Simulation summary

We ran r2SCAN on Ta3Nb2Mo [Cmmm] and found that its average distance between Ta and its 8 nearest neighbours is 2.854 angstrom.